First-principles data

Interstitial Cr in rhombohedral YOF (space group R-3m) was studied in HSE06 (remark: a lower state may be missing; less sure for a partly filled d or f shell; the host's gap may be too narrow; this method missed its lab check), where its trap level Et − Ev (3+/2+) equals 2.54 eV, its trap depth Ec − Et (3+/2+) equals 4.10 eV, its trap level Et − Ev (2+/1+) equals 4.72 eV, its trap depth Ec − Et (2+/1+) equals 1.92 eV, its trap level Et − Ev (1+/0) equals 5.76 eV and its trap depth Ec − Et (1+/0) equals 0.88 eV. The band of the rock of CH3 bonded to Si (the 3rd highest in wavenumber of 3 such; one mode per cell) at the reacting site before the step O-SiMe3* + GaMe3 → O-GaMe2* + SiMe4 (earlier: SiMe3(NMe2) binds at O-H and loses NMe2 as HNMe2) on (101)-oriented alpha-cristobalite SiO2 with 4.9 Q3 Si-OH surface sites per nm² (computational cell 1.6 nm² in area) was studied in PBEsol (remark: not checked against measurements; less sure, as it couples to atoms that were held), where its surface-normal component of the infrared intensity per cell equals 0.2 km/mol.